DFT results

r2SCAN+rVV10 run on bare Ru(0001), (ethylcyclopentadienyl)(pyrrolyl)ruthenium adsorbed on a full inhibitor layer of (dimethylamino)trimethylsilane (bound by SiMe3(NMe2) → SiC5H14N* + ½ H2; 1.9 per nm²), 1.57 nm² cell finished: nearest-neighbor distance from the molecule's Ru to inhibitor H = 3.02 angstrom, height of the precursor Ru atom above the topmost heavy atom of the undisturbed layer = 1.7 angstrom, net charge of the adsorbed molecule by Bader charge analysis = 0.00 e
r2SCAN on HSE06 geometries run on α-Al2O3, germanium–vacancy complex (Ge_Al–v_O), charge 0, spin 1/2, about C1 symmetry, nucleus: O with 3 Al at 1.82 to 1.93 Å and 1 Ge at 2.05 Å, 2.05 Å from the atom with the most spin finished: quadrupolar coupling constant χ of oxygen-17 = 2.00 MHz, site spin magnetisation (Voronoi-cell integration) = 0.074 electrons
HSE06 run on monoclinic HfO2 [P21/c], interstitial carbon atom, total magnetic moment 1 μB for q = +1 and 0 μB for q = 0 (remark: the host also self-traps holes; such barriers missed their lab check, and real ones can be far lower) finished: Marcus hole-capture barrier, q = 0 = 0.79 eV
HSE06 on r2SCAN geometries run on amorphous InGaZnO4 cooled from the melt at 3 K/ps, H atom (neighbours Ga at 1.70 Å (which has 4 O), Zn at 1.87 Å (4 O); nearest O at 2.30 and 2.39 Å) at interstitial H (charge -1; as H on metal; nearest metals Ga at 1.7 Å, Zn at 1.9 Å, Ga at 2.4 Å, Ga at 2.6 Å and Ga at 3.2 Å) (remark: such values missed their lab check, which had only other elements; a learned potential made the glass; usually not the lowest form at this charge) finished: ²H quadrupole coupling C_Q (eQV_zz/h) = 0.041 MHz, quadrupolar asymmetry = 0.69
optB88-vdW//r2SCAN+rVV10 run on a-Si3N4 with 4.3 NH2/nm² and 4.3 NH/nm², reaction N-H* + Ru(EtCp)(NC4H4) → N-Ru(NC4H4)* + EtCpH (Ru(EtCp)(NC4H4) = (ethylcyclopentadienyl)(pyrrolyl)ruthenium), 1.16 nm² surface unit cell (remark: not checked against measurements; its edge-sharing tetrahedra may be unusually reactive; one patch of a glass that a learned potential made; the slab has a lower form) finished: adsorbed-product state energy with respect to the isolated reactants = 0.52 eV
r2SCAN-D4/SMD//B3LYP-D4 run on the aqueous cleavage of the Si-Si bond of Si(SiH3)2F-SiH3 (a cluster model of silicon) by HF2⁻, 3 further explicit waters, etchant at 1 mol/L, an alternative to the lowest path found, associative path (remark: this method missed its lab check; rough, as a constrained structure stands in for a saddle) finished: Gibbs free energy barrier at 25 °C (largest rise from the reactants or any preceding minimum) = 80.5 kJ mol⁻¹
r2SCAN+rVV10 run on m-ZrO2 (001) slab in vacuum (P21/c, 6 cation layers), with 2 adsorbed H2O per face in a 27 Å² surface unit cell (remark: not checked against measurements) finished: interlayer spacing between cation layers 1 and 2 (numbered from the surface, averaged over both faces) = 2.638 angstrom, interlayer spacing between cation layers 2 and 3 (numbered from the surface, averaged over both faces) = 2.612 angstrom, interlayer spacing between cation layers 3 and 4 (numbered from the surface, averaged over both faces) = 2.614 angstrom
B3LYP-D4/C-PCM with no outer waters run on [Cu(C3H6NO2)(H2O)] (solvent: water), distorted T-shaped, singlet, ligand bound by 1 amine N and 1 carboxyl O; ligand, in any protonation state: L-alaninate finished: r(O–H) for the most positive H = 0.972 angstrom, zero-point energy = 319.8 kJ mol⁻¹, ligancy of Cu = 3
r2SCAN run on contact between two silicon-terminated (111) faces of fluorite-phase CoSi2 with 8.2 boron atoms per square nanometer in between, layers listed bottom-up, with close-packed rows aligned and the two leads in twin orientation (remark: this method missed its lab check; an idealized interface; the parted faces rebuild) finished: W_sep,min = 2.98 J/m2
optB88-vdW//rev-vdW-DF2 run on SiBrI3 on Si-terminated TaSi2(10-12) (remark: the same calculation in rev-vdW-DF2 missed its lab check on binding energies; some starts fell apart, so it may be short-lived) finished: free energy of adsorption with harmonic vibrational contributions at 200 °C and 10 Pa = 0.54 eV, free energy of adsorption with harmonic vibrational contributions at 300 °C and 10 Pa = 0.81 eV, free energy of adsorption with harmonic vibrational contributions at 400 °C and 10 Pa = 1.07 eV
ωB97M-V//ωB97X-D3(BJ) run on gas-phase ion-pair formation e⁻ + MoCp2Me2 → MoCpMe2⁺ + Cp⁻ + e⁻ (remark: not checked against measurements; a ground state's spin is unsure) finished: reaction threshold energy from thermochemistry at 0 K = 8.08 eV
HSE06 + transition-state theory with a kT/h prefactor run on near-interface O vacancy in HfO2/SiO2/strained Si0.75Ge0.25(001) (in-plane lattice constant of Si), 1.2 Å into the amorphous SiO2 from interface 1, the upper (001) face of Si0.75Ge0.25 against SiO2, total charge +1, reaction: among the atoms of Si-H-Si, a step that breaks Si-H and forms O-H (remark: one path at one site in one model; a more direct path may be much lower; not checked against measurements) finished: log10 of the forward rate constant (s⁻¹) from the ZPE-corrected barrier at 125 °C = -21.3, log10 of the forward rate constant (s⁻¹) from the ZPE-corrected barrier at 400 °C = -7.1
a collision-limit estimate on PBE0-D3(BJ) run on gas-phase reaction MoCl5(NHtBu) → MoCl5 + NHtBu (remark: not checked against measurements) finished: log10 of the upper-bound first-order rate constant (s⁻¹) in the high-pressure limit at 200 °C = 5.6, log10 of the upper-bound first-order rate constant (s⁻¹) in the high-pressure limit at 300 °C = 8.1, log10 of the upper-bound first-order rate constant (s⁻¹) in the high-pressure limit at 400 °C = 9.9
HSE06//r2SCAN+rVV10 run on initially bare Ge(100), with buckled dimers (p(2×2)), after adsorbing 1.6 H per nm², removal of one surface atom as GeH(g), 1.28 nm² cell (remark: not checked against measurements; an upper bound) finished: energy of removal at the most favourable site found, using surface ligands where any are needed = 5.18 eV
r2SCAN+rVV10 run on Si0.5Ge0.5(100)-(2×1), with one H on each dimer atom, reaction Si-H* + SiMe3(NMe2) → Si-SiMe3* + HNMe2 (SiMe3(NMe2) = (dimethylamino)trimethylsilane), 1.22 nm² cell (remark: one random arrangement of the alloy) finished: H–N separation at the saddle point for the bond that forms = 1.02 angstrom, Si-Si separation at the saddle point (bond formed in the reaction) = 2.58 angstrom, dTS(Si–H) of the bond cleaved in the reaction = 2.60 angstrom, lower bound on ν_imag of the transition state = 77 cm-1
r2SCAN + SOC + Boltzmann transport with a constant mean free path run on Mo2C [Pbcn], r2SCAN structure, axes a < c < b (remark: the same calculation in r2SCAN missed its lab check) finished: ordinary Hall effect (OHE) coefficient in a weak a-axis magnetic field at 295 K (negative for electrons) = -3.35 ×10⁻¹⁰ m³/C, ordinary low-field Hall coefficient RH for B ∥ b at 295 K (negative for electrons) = 1.10 ×10⁻¹⁰ m³/C, normal Hall coefficient at 295 K in a weak magnetic field parallel to c (negative for n-type conduction) = -1.76 ×10⁻¹⁰ m³/C, orientation-averaged normal Hall coefficient at 295 K (low field, negative for n-type conduction) = -1.33 ×10⁻¹⁰ m³/C
r2SCAN ΔSCF on r2SCAN+rVV10 geometries run on bare, unpassivated (110) RuAl, surface Al atom (bonded to 6 Ru and 4 Al, and to Al of the adsorbate; 0.1 Å below the adsorbate-free surface's top heavy atom) beside intact adsorbed AlEt3, coverage = 1.00/nm2 (remark: its lab check passed, but had no case like this; its calibration, in a metal, may not carry over) finished: binding energy Eb of the aluminum 2p3/2 level with respect to the Fermi energy after calibration to one experimental line = 71.73 eV
r2SCAN+rVV10//rev-vdW-DF2 run on loss of one I atom from adsorbed Ti(NH)I2 to the N/Ti-terminated TiN(100) surface, leaving Ti(NH)I* and I* (remark: this method puts whole depositions too far uphill) finished: ΔE of reaction with adsorbates at infinite separation = 0.69 eV
PBE0-D3(BJ)//ωB97X-D3(BJ) run on gaseous W(CO)3⁺, doublet, cation of: tricarbonyltungsten finished: electronic energy of the quartet relative to the doublet = 0.34 eV
PBE0-D3(BJ) run on gas-phase reaction SiCl3(hmds) → SiCl3 + hmds, hmds: bis(trimethylsilyl)amido finished: reactant Si-N distance to the leaving group = 1.688 angstrom, Σ(Wiberg-Mayer bond orders) to the leaving ligand = 0.92, relaxed stretching force constant of the bond being broken = 451 N/m, q_Bader(leaving ligand) in the reactant = -0.73 e, electronic dissociation energy to unrelaxed fragments = 491 kJ mol⁻¹
r2SCAN+rVV10 run on OH-functionalized amorphous SiO2 at 4.1 OH/nm², etch step (*O)3SiCl + HCl(g) + H2O(g) → (*O)2SiCl2 + *OH + H2O(g) (HCl breaking the Si-O back bond, with H2O as the proton's relay), reaction site: Si, initial bonds to O: 1.60, 1.62 and 1.64 Å, to Cl: 2.04 Å, bond broken: 1.64 Å, cell area: 1.45 nm² (remark: one patch of a glass that a learned potential made; one site of one small amorphous model; the reference surface relaxed to a lower form; the surface is metastable, as it has a lower form) finished: Si-Cl distance at the transition state (a bond that the reaction forms) = 2.34 Å, O-H distance at the transition state (a bond that the reaction forms, shorter of two) = 0.99 Å, O-H distance at the transition state (a bond that the reaction forms, longer of two) = 1.29 Å, scissile Cl–H bond length in the transition structure = 2.11 angstrom, scissile O–H bond length in the transition structure = 1.15 angstrom, scissile Si–O bond length in the transition structure = 1.78 angstrom
PBE0-D3(BJ)/SMD//B3LYP-D4 with no outer waters run on the aqueous equilibrium [MoO2(OH)2(H2O)] + C3H6O3 ⇌ [MoO2(C3H5O3)(OH)(H2O)] + H2O, ligand, in any protonation state: L-lactate (remark: not checked against measurements, and ωB97M-V/SMD's mean absolute error on binding constants is 8.1 log units) finished: common logarithm of the reaction equilibrium constant at 25 °C = 1.1
HSE06 run on wurtzite GaN, interstitial hydrogen atom, lowest formation energy configuration for each q (remark: not checked against measurements) finished: formation energy relative to the unstrained crystal at -1.5% hydrostatic volume strain, charge -1, Fermi energy at the valence band edge = 75 meV, formation energy relative to the unstrained crystal at +1.5% hydrostatic volume strain, charge -1, Fermi energy at the valence band edge = -74 meV, formation enthalpy change of the defect in charge state -1 with -2% equibiaxial strain in the (001) plane, Fermi energy at the valence-band edge = 8 meV, formation enthalpy change of the defect in charge state -1 with +2% equibiaxial strain in the (001) plane, Fermi energy at the valence-band edge = -171 meV, formation energy change ΔE_form at the VBM for defect charge -1 (uniaxial stress ∥ [100], -1% strain) = -34 meV, formation energy change ΔE_form at the VBM for defect charge -1 (uniaxial stress ∥ [100], +1% strain) = -41 meV
PBEsol + dilute-defect thermodynamics run on VAl3 [I4/mmm], tetragonal D0_22, Al excess of 0.2 at.% (remark: the same calculation in r2SCAN missed its lab check on diffusion in compounds; uses lower magnetic states in which it wasn't relaxed) finished: total effective activation energy Q for diffusion perpendicular to the c axis by the Al antisite/vacancy defect pair at 300 °C, sum of formation and migration terms = 3.76 eV
r2SCAN run on InCu2La2 [P4/mbm], after r2SCAN structural relaxation finished: average carrier speed at the Fermi level = 4.08 ×10⁵ m/s
r2SCAN ΔSCF run on non-crystalline In–Ga–Zn oxide with [In]:[Ga]:[Zn] = 3:2:1, O atom (neighbours Ga at 1.87 Å (which has 3 O), In at 2.06 Å (6 O), In at 2.11 Å (6 O); 3.18 Å from the defect) at an O vacancy holding one H (charge -1; as H on metal; the missing O was bonded to 3 In and 1 Ga; nearest metals Ga at 1.6 Å, In at 1.7 Å, In at 2.3 Å, In at 2.5 Å and Ga at 3.7 Å) (remark: not checked against measurements; a learned potential made the glass; it may ionize in a larger cell; metals trap two of the electrons, and in HSE06 such forms are almost never as stable as charge +1; without the cell's charged background, about 0.2 eV higher per unit of positive charge) finished: ΔEB(O 1s) with respect to the pristine-film O average = -0.77 eV
LDA run on perovskite phase of SrTiO3, (111) film at +3% biaxial strain, space group Cc, pseudocubic axes a ≤ b ≤ c, single domain at 0 K and fixed strain (remark: the same calculation in r2SCAN+rVV10 missed its lab check; seems to include a switch that may be irreversible; the cell is polar, so this may be a frozen ferroelectric's response; omits the quantum motion that keeps real SrTiO3 non-polar) finished: out-of-plane dielectric constant between fields of ±1 MV/cm = 178, out-of-plane induced polarization at 1 MV/cm (stiffer sense) = 9.81 μC/cm², out-of-plane energy storage density at 1 MV/cm (stiffer polarity) = 5.24 J/cm³
CCSD(T)//ωB97X-D3(BJ) run on the gas-phase dissociative ionization e⁻ + NbH2 → NbH⁺ + H + 2 e⁻ (remark: not checked against measurements) finished: reaction threshold energy from thermochemistry at 0 K = 9.77 eV
rev-vdW-DF2//r2SCAN+rVV10 run on Mo (110), bare, MoCl5 adsorbed on a full inhibitor layer of 1-octanethiol (bound by OctSH → C8H17S* + ½ H2; 5.9 per nm²), less one molecule per cell,, 1.54 nm² surface unit cell (remark: not checked against measurements; it binds more strongly between the inhibitors; the adsorbed precursor is ionized, so this holds only at about one per cell; the reference layer relaxed to a lower form) finished: energy change on adsorption of the intact molecule (negative if bound) = -1.22 eV
HSE06 (relaxed in HSE06) run on molecular H2 at an interstitial site in a-In-Zn-O (In:Zn atomic ratio 5:1), relative to H2 in the gas phase, Fermi level at the CBM, averaged over positions next to voids (remark: a learned potential made the glass; not checked against measurements) finished: formation energy of intact H2 in charge state 0 = 0.24 eV
optB88-vdW//rev-vdW-DF2 run on the reaction CHNH* → CNH* + H* on Hf/N-terminated HfN(100) (remark: not checked against measurements; the program warned about an electronic state) finished: ΔE of reaction with adsorbates at infinite separation = 0.47 eV
LC-ωPBE-D3(BJ)/SMD//B3LYP-D4 run on solution-phase reaction H2O + GeH(OH)(GeH3)2 → GeH4 + GeH(OH)2(GeH3) (solvent: water), 1 mol dm⁻³ in pure water, undissociated forms, no explicit solvent (remark: checked against only a few measurements) finished: reaction Gibbs energy ΔrG at 25 °C = -14.8 kJ mol⁻¹